lithium aluminum carbide (LiAlC) [F-43m, cubic] / an optimally tuned hybrid / computed band gap 1.78 eV
zirconium telluride (ZrTe4) [P4/mcc, tetragonal] / r2SCAN+rVV10 / magnetic moment per atom 0.00 μB/atom